Simulation summary

formula	system	method	remark	result
hydrogen-passivated germanium (110) surface	reaction GeCl2(g) + H* → GeHCl2* (insertion in a surface bond) at a surface Ge atom, 1.36 nm² supercell	RPBE//r²SCAN+rVV10	not checked against measurements	precursor-state adsorption energy before reaction (negative = bound) 0.00 eV; reaction energy with the separated reactants as the zero of energy, to the product -0.18 eV
baddeleyite-type HfO2	carbon dopant on an oxygen site, 3-fold Hf-coordinated O site, mean distance 2.08 Å, total magnetic moment 1 μB for q = +3 and 0 μB for q = +2	r2SCAN meta-GGA	it has rearranged away from the named sites; one charge is never the lowest (negative U); the spin is unsure	configuration coordinate displacement ΔQ for the +3/+2 transition 2.32 amu^½ Å; largest atomic displacement between the +3 and +2 charge states 0.15 Å
decomposition of surface-bound C2H4 to 2 surface-bound CH2 fragments on the Mo(321) facet	-	r²SCAN+rVV10//rev-vdW-DF2	not checked against measurements	energy change of the surface reaction, each species adsorbed on its own -0.01 eV
CH3CH(CH2)NCHCNC(CH2)CH2* → CH3CH(CH2)NCHCNCCH2* + CH2* reaction on nickel-terminated δ-Ni2Si(100) (axes b < a < c)	-	optB88-vdW//rev-vdW-DF2	the same calculation in rev-vdW-DF2 missed its lab check	activation energy (Ea) relative to the adsorbed reactant state 1.36 eV
Si(100)-(2×1) passivated with one H per dimer atom, in which 1.7 H/nm² have been swapped for Br	1.18 nm² supercell	r²SCAN+rVV10	-	pre-modification mean Bader charge of surface Si that becomes bonded to 1 added Br 0.68 e; mean QTAIM (Bader) atomic charge of surface Si in the modified surface, 1 added Br attached 0.51 e; avg. Si-Si back bond length, surface before modification, intact bonds, surface Si with 1 added Br 2.373 Å; mean interatomic distance along intact Si–Si back bonds in the modified surface, for surface Si binding 1 added Br 2.372 Å
bare Ir(111)	reaction CoCp(CO)2 → Co(C5H5)(CO)* + CO* (dissociative adsorption), 1.02 nm² cell	r²SCAN+rVV10	other bonds change too	ΔZPE of reaction (separated reactants → product) 0.00 eV
the second intermediate in the aqueous cleavage of the Si-O bond of Si(OH)2-O in the ring Si(OH)2O(Si(OH)2O) (a cluster model of strained SiO2) by water	3 further explicit waters, in pure water, associative path; at this point: adduct	B3LYP-D4/C-PCM	-	Si–O(leaving group) distance 1.945 Å
bulk solid Sn(NO3)4	molecular solid, P21/c, 4 f.u. per primitive cell	rev-vdW-DF2	this method missed its lab check on differences between like compounds; melting and decomposition are ignored; this functional's sublimation energies depend on the pseudopotentials	log10 vapour pressure (Pa) at -25 °C -0.5; log10 vapour pressure (Pa) at 25 °C 2.3; log10 vapour pressure (Pa) at 75 °C 4.2; sublimation temperature T_sub at a vapour pressure of 1 mmHg 295 K